First-principles data

Crystal, Symmetry, Case, Method, Remark, Substitutional energy [eV]
Ga2HgSe3Te, "P1, No. 1", "point defect In_{Hg}, 1 in 5", r2SCAN+D3(BJ)-ATM, doubtful: it includes the strain energy of another functional's geometry, 0.18